Simulation summary

With DD-PBE0 on HSE06 geometries, we obtain for Ir on Ga's site in zinc-blende GaAs [F-43m] (charge +1, spin 1/2, about C3v symmetry) (remark: sensitive to the k-mesh) a net spin on all the As atoms of 0.39 electrons, a net spin on all the Ga atoms of 0.22 electrons and a net spin on all the Ir atoms of 0.39 electrons.
With r²SCAN+rVV10 on rev-vdW-DF2 geometries, we obtain for an ordered monolayer of the phosphonic acid C12H27O3P (R-PO(OH)2 → RPO3H* + ½ H2, R = dodecyl) on clean palladium (111) surface (4.36 molecules per nm², 2 per cell) (remark: not checked against measurements; r2SCAN+rVV10's magnetism here may be an artefact) a work function of the uncoated surface of 5.34 eV.
With TASK on r²SCAN geometries, we obtain for 3C-SiC (F-43m) containing 1.5×10²¹ cm⁻³ of substitutional Ti_C (3.12% of the C sublattice) (periodic array of neutral dopants, at the undoped r2SCAN lattice, site symmetry 3m, no spin-orbit coupling) (remark: not checked against measurements) a theoretical mean energy of the second-lowest impurity band in the gap (above the valence band edge) of 2.04 eV, a theoretical bottom of the second-lowest impurity band in the gap (above the valence band edge) of 1.60 eV, a theoretical top of the second-lowest impurity band in the gap (above the valence band edge) of 2.19 eV, a filling of the second-lowest impurity band in the gap of 100 %, a share on Ti of the second-lowest impurity band in the gap of 44 % and a share on Ti's neighbors of the second-lowest impurity band in the gap of 22 %.
With PBEsol, we obtain for BaF2 [Fm-3m] (fluorite-type structure, in shear on (001) along [100], other stresses relaxed) (remark: not checked against measurements; in r2SCAN an instability sets in before the peak) an engineering shear strain at the peak stress of 38.5 %.
Calculations on conversion of one W(CO)$_{6}$(g) with 6 NH$_{3}$(g) to W(s), releasing 6 HCN(g) and 6 H$_{2}$O(g) with optB88-vdW//rev-vdW-DF2 (remark: this method missed its lab check, putting depositions too far uphill) yield an electronic reaction energy of 7.75 eV, a reaction free energy with each gas at 1 bar (200 °C) of 3.71 eV, a reaction free energy with each gas at 1 bar (300 °C) of 2.97 eV and a reaction free energy with each gas at 1 bar (400 °C) of 2.23 eV.
With binary-encounter-Bethe (BEB) theory on G0W0 levels//ωB97X-D3(BJ), we obtain for gaseous P(vinyl)2 (name: divinylphosphorus) (remark: not checked against measurements) a total electron-impact ionization cross section at 8 eV of 0.0530 Å², a total electron-impact ionization cross section at 10 eV of 0.371 Å², a total electron-impact ionization cross section at 12 eV of 1.23 Å², a total electron-impact ionization cross section at 15 eV of 3.07 Å², a total electron-impact ionization cross section at 20 eV of 6.26 Å² and a total electron-impact ionization cross section at 30 eV of 10.8 Å².
With LDA on r²SCAN+rVV10 geometries, we obtain for an unsupported 5-cation-layer HfO$_{2}$ (211) slab cleaved from the antipolar Pbca phase (indexed on a 10.0 × 5.2 × 5.0 Å cell, with 4 × (O replaced by NH) on each face per 89 Å² cell) (remark: not checked against measurements) a surface energy (mean of both faces, relative to the crystal and free NH3 and H2O at 0 K) of 2.23 J/m2, an energy relative to the bulk monoclinic (P21/c) phase and free NH3 and H2O at 0 K of 650.5 meV per cation, an energy of the crystal that it was cut from relative to the bulk monoclinic (P21/c) phase of 28.9 meV per cation and an energy change from the bare film (per O replaced by NH, taking up NH3 and giving off H2O, negative if favorable) of 0.947 eV.
With r²SCAN ΔSCF, we obtain for an Al atom (bonded to 1 O at 1.92 Å, 1 C at 2.05 Å and 4 Ti at 2.76 to 3.00 Å; bonded to the added C; in the electrode's outer plane) at interstitial C (0.5 Å outside the electrode's outer plane) in a stack of monoclinic HfO2(001) between Ti3AlC(001) electrodes (remark: atoms' shifts narrowly missed their lab check; one small model of the interface; the stack's own moments are left out; the frozen core made Al's shifts 12% off in test molecules) a core-level Al 2p binding-energy shift (relative to the mean line inside the electrode without the defect) of 1.01 eV.
Calculations on polar orthorhombic (Pca21) Hf0.5Zr0.5O2 with Al on 6.25% of the cation sites and Ta on 6.25% of the cation sites ((001) film at -2% biaxial strain, one quasi-random Hf14Zr14Al2Ta2O64 cell, uniform polarization reversal with the polar and spacer layers swapping roles) with PBEsol (remark: the same calculation in r2SCAN+rVV10 missed its lab check; real films switch at far lower fields) yield an intrinsic coercive field from the path's steepest slope (forward) of 14.3 MV/cm and an intrinsic coercive field from the path's steepest slope (backward) of 12.6 MV/cm.
With BEEF-vdW on rev-vdW-DF2 geometries, we obtain for an ordered monolayer of the carboxylic acid C7H6O2 (R-COOH → RCOO* + ½ H2, R = phenyl) on clean titanium (0001) surface (3.85 molecules per nm², 2 per cell) (remark: this kind of calculation missed its lab check; r2SCAN+rVV10's magnetism here may be an artefact; such changes were mostly too negative; a carboxylate has bent over, and binds through its carbon too; without spin, though the layer may be magnetic) a change in work function on coating of -1.24 eV.
Calculations on the lithium-silicon pair ($\mathrm{Li_{Al}}$–$\mathrm{Si_{Al}}$) in wurtzite AlN [P6$_{3}$mc] (in its lowest form at each charge) with HSE06 (remark: not checked against measurements) yield a change in formation energy at a hydrostatic volume change of -1.5% (charge 0) of -14 meV, a change in formation energy at a hydrostatic volume change of +1.5% (charge 0) of 4 meV, a change in formation energy at -2% biaxial strain in the (001) plane (charge 0) of 66 meV, a change in formation energy at +2% biaxial strain in the (001) plane (charge 0) of -111 meV, a change in formation energy at -1% strain under uniaxial stress along [100] in the most favourable orientation (charge 0) of 8 meV and a change in formation energy at +1% strain under uniaxial stress along [100] in the most favourable orientation (charge 0) of -29 meV.
Calculations on interstitial Ar in rock-salt PbSe [Fm-3m] (with the pure elements as reservoirs) with r²SCAN+rVV10 with HSE06 band edges (remark: a lower state may be missing; not checked against measurements) yield a formation energy with Fermi level in mid gap of 3.00 eV and a most stable charge with Fermi level in mid gap of 0.00 e.